Computed values

We ran r2SCAN+rVV10 shifted to the HSE06 gap on monoclinic C₄H₁₄CdCl₄N₂ (P2₁/c, #14) and found that its RI at 589 nm (6° from the c axis) is 1.72, its index of refraction at 589 nm approximately perpendicular to the bc-plane is 1.73 and its b-axis refractive index at 589 nm is 1.75.
We ran r2SCAN+rVV10 shifted to the HSE06 gap on orthorhombic CeBaS₃ (Pnma, #62) and found that its refractive index n along [100] at λ = 589 nm is 3.12, its b-axis refractive index at 589 nm is 3.11 and its real part of the refractive index for E ∥ c at 589 nm is 3.07.